[r²SCAN+D4] monoclinic AgCuSb2S4 (C2/c, No. 15): net spin moment = 0.00 μB per atom